DFT results

Compound & System & Theory & Remark & Result \\
\hline
isolated O adatom on an unsupported SnO monolayer & - & dielectric-dependent range-separated hybrid r²SCAN & such values missed their lab check & charge-state transition level (0/2+) referenced to the VBM 1.41 eV; charge-state transition level (0/2+) under the CBM 4.21 eV; ε(+2/0) − E_vac -5.65 eV; charge-state transition level (2−/0) referenced to the VBM 3.37 eV; charge-state transition level (2−/0) under the CBM 2.25 eV; ε(0/-2) − E_vac -3.68 eV \\
dried amorphous SiO2 substrate with exposed, strained silicon sites and 1.4 × 10¹⁴ free OH groups per cm² & C atom (bonded to H, O and C) of intact adsorbed MeCHO, coverage 0.69 per nm² & HSE06 ΔSCF on r²SCAN+rVV10 geometries & its lab check passed, but had no case like this; one small patch, and a learned potential made the glass; the surface is metastable, as it has a lower form; at best metastable, as a reacted form is lower; less sure, as electrons probably drifted into a level that the hole pulls down & BE(C 1s) relative to E_vac of the surface prior to adsorption (single-line experimental calibration) 295.30 eV \\
gaseous SOF4 & name: thionyl tetrafluoride & ωB97M-V without VV10//ωB97X-D3(BJ) & not checked against measurements & electronic contribution to the mean static polarizability 4.49 Å³ \\
rutile (titanium(IV) oxide) & oxygen vacancy (V_O), charge +2 & r2SCAN & such values missed their lab check & O 1s binding energy shift relative to defect-free bulk in the initial-state approximation (single atom 2.4 Å from the defect centre) 0.00 eV; initial-state O 1s core-level binding-energy shift relative to the perfect crystal, averaged over 8 atoms 2.7 Å from the defect center 0.03 eV; initial-state O 1s core-level binding-energy shift relative to the perfect crystal, averaged over 2 atoms 2.9 Å from the defect center 0.06 eV; initial-state O 1s core-level binding-energy shift relative to the perfect crystal, averaged over 2 atoms 3.3 Å from the defect center -0.12 eV; initial-state O 1s core-level binding-energy shift relative to the perfect crystal, averaged over 3 atoms 4.0 Å from the defect center 0.45 eV \\
gas-phase reaction TaF5 → TaF4 + F & - & a collision-limit estimate on r²SCAN-D4//PBE0-D3(BJ) & not checked against measurements & upper limit of log10 k∞ (k∞ in s⁻¹) at 200 °C -46.8; upper limit of log10 k∞ (k∞ in s⁻¹) at 300 °C -35.5; upper limit of log10 k∞ (k∞ in s⁻¹) at 400 °C -27.6 \\
Cl-terminated Si(100)-(2×1) (one Cl per dimer atom) & C atom (in CH2O2; bonded to H and 2 O, and to Si of the surface) of reacted HCOOH (inserted into a surface Si-Si bond), coverage 0.85 per nm² & r²SCAN on r²SCAN+rVV10 geometries & other products may be lower & Bader atomic charge q(C) in the electronic ground state 0.44 e; Bader charge of C with the core hole (hole charge included) -0.28 e; ΔN_Bader of the adsorbate (core-hole state minus ground state, overestimates charge transfer) 0.40 \\
oxygen adatom on the (110) face of CoAl with both aluminum and cobalt in the terminating layer & - & optB88-vdW//rev-vdW-DF2 & the same calculation in rev-vdW-DF2 missed its lab check & formation energy ΔEf with respect to gaseous H2O and H2 -0.92 eV \\
GeH2(OH)-SiH3 + H2O2 reaction in water (Ge–Si bond oxidation, cluster model of SiGe) & 3 further explicit waters, etchant at 1 mol/L, multistep oxidation & ωB97M-V/SMD//B3LYP-D4 & this method missed its lab check; ωB97M-V's barriers for Ge and SiGe are far above those from measured etch rates & maximum Gibbs energy rise from the reactants or any minimum to a later transition state at 25 °C 95.7 kJ mol⁻¹; log₁₀(k_TST/s⁻¹) per bond (25 °C, [etchant] = 1 M) -4.0; log10 k_Eyring (second order, per bond, k in L mol⁻¹ s⁻¹, dilute limit, 25 °C) -4.0 \\
gas-phase dissociative electron attachment e⁻ + InMe(dmae) → InMe + dmae⁻ & dmae: 2-dimethylaminoethoxo & ωB97M-V//ωB97X-D3(BJ) & not checked against measurements & Eth (thermochemical, 0 K) 0.65 eV \\
thermal ALD of Ru on Ru(10-15) from Ru(tmm)(CO)3, then O3, then H2 & doses: 10 Pa for 2 s then 100 Pa for 10 s then 100 Pa for 10 s, with 5 s purges, tmm: trimethylenemethane & a mean-field microkinetic model on rev-vdW-DF2 (worse than guessing on published processes) & this model missed its lab check; every site acts as a step edge in the model; the precursor already loosens a ligand as it lands; the model has no sink for the precursor's carbon, so any that stays limits growth; self-limited growth & net Ru gain per ALD cycle at a substrate temperature of 200 °C 4.5 atoms/nm²; net Ru gain per ALD cycle at a substrate temperature of 300 °C 4.7 atoms/nm²; net Ru gain per ALD cycle at a substrate temperature of 400 °C 4.5 atoms/nm² \\
bare TiN(100) & reaction [C6H4N3]* + Ru(EtCp)2 → EtCp* + [C6H4N3]Ru(EtCp)* (Ru(EtCp)2 = bis(ethylcyclopentadienyl)ruthenium) at a full inhibitor layer of benzotriazole (bound by benzotriazole → C6H4N3* + ½ H2; 5.0 per nm²), 1.78 nm² cell, gas at 10 Pa & transition-state theory on optB88-vdW//r²SCAN+rVV10 & not checked against measurements; a surface atom is drawn up, over an unknown barrier; from a constrained structure, not a true saddle; its electronic state is in doubt; the final products' energy is unknown; with estimated vibrations & log10 of the net turnover frequency in s⁻¹ at 150 °C, neglecting competing reactions -141.4; log10 of the net turnover frequency in s⁻¹ at 250 °C, neglecting competing reactions -114.6; log10 of the net turnover frequency in s⁻¹ at 350 °C, neglecting competing reactions -96.3 \\
elementary step Mo(NH3)Cl3* → Mo(NH3)Cl2* + Cl* on β-Mo2N(001) (Mo/N termination) & - & harmonic transition-state theory on rev-vdW-DF2 & this method missed its lab check on barriers & lg(k_fwd/s⁻¹) at 200 °C 12.3; lg(k_fwd/s⁻¹) at 300 °C 12.3; lg(k_fwd/s⁻¹) at 400 °C 12.4; log₁₀(k_−1/s⁻¹), reverse step, per site with θ = 1 for each reacting adsorbate, T = 300 °C 10.0 \\
low-density amorphous structure of InGaZnO4 at 5.53 grams per cubic centimetre & O atom (bonded to 2 In and 1 Ga; 3.90 Å from the defect) at interstitial H (charge -1; as a hydroxyl; nearest metals In at 2.5 Å, In at 2.7 Å, Zn at 2.7 Å, In at 2.7 Å and In at 2.9 Å) & HSE06 on r²SCAN geometries & such values missed their lab check; a learned potential made the glass; metals trap two of the electrons, and in HSE06 such forms are almost never as stable as charge +1; includes a lasting rearrangement of the glass & C_Q (e²qQ/h) of ¹⁷O 5.10 MHz \\
capacitor at V = 0 (film: wurtzite AlN (0001), both electrodes: IrO2 (101) with O termination) & 8 cation planes thick, rutile IrO2 strained to fit the film, single domain, polarized from bottom to top, with one N moved from the film's outermost layer into the electrode at the bottom interface, one per 50 Å², neutral cell & PBEsol with a finer k-mesh on r²SCAN+rVV10 geometries & not checked against measurements; an electrode reconstructed; the vacancy moved or changed its form; the defect is spread over several sites & E(N moved into electrode) − E(N on its original site) -1.00 eV \\
anosovite-type tritantalum pentanitride & fluorine interstitial defect (F_i), with the pure elements as reservoirs & HSE06 & a lower state may be missing; not checked against measurements & E_form at the VBM (q = -1) -0.42 eV \\
polar orthorhombic HfO2 with Ti substituting for 12.5% of the cations & stress-free, one quasi-random Hf28Ti4O64 cell, single domain, axis 1 the long one and 3 along the polarization as counted from fluorite & r2SCAN & not checked against measurements & elastic constant C44 88 GPa; elastic constant C55 74 GPa; elastic constant C66 124 GPa \\